Compound & Symmetry & System & Functional & Energy relative to the P2/c order with 0% unlike pairs [meV/atom] \\
\hline
monoclinic sodium indium tungstate & P2/c & P2/c chemical order, 100% hetero-pairs & PBEsol & 7.392 \\